Computed values

β-Si3N4(0001) with 6.0 OH and 6.0 NH per nm², carrying the product of O-H* + Mo(MeCp)(CO)2(NO) → O-Mo(CO)2(NO)* + MeCpH, reaction Mo(CO)2(NO)* + H2 → Mo(CO)(NO)(H2)* + CO, surface cell area 1.50 nm²; r²SCAN+rVV10 (remark: the precursor's own reaction is doubtful; the slab has a lower form); d_Mo-H (new bond, product state): 1.79 Å
Si(100)-(2×1), with one H on each dimer atom, carrying the product of Si-H* + Mo(NMe2)4 → Si-Mo(NMe2)3* + HNMe2, reaction Mo(NMe2)3* + H2 → MoH(NMe2)2* + HNMe2, surface cell area 1.18 nm²; r²SCAN+rVV10 (remark: the precursor's own reaction is doubtful); d_Mo-H (new bond, product state): 1.86 Å